First-principles data

With r2SCAN meta-GGA, we obtain for Mg4Zr3 [I4/mmm] a N(E_F) of 0.61 per eV per atom.